Calculated properties

PBE run on frohbergite (FeTe2), neutral iron-site vacancy (V_Fe), 24-atom supercell finished: mean outward displacement of first-shell atoms from the defect site = 0.033 Å, greatest distance moved by any host atom = 0.063 Å